DFT results

1. dissociation of adsorbed CHCHCHCHC into adsorbed CHCCHCHC and H on W(110): rev-vdW-DF2 (remark: not checked against measurements) reaction energy with each species adsorbed separately -0.84 eV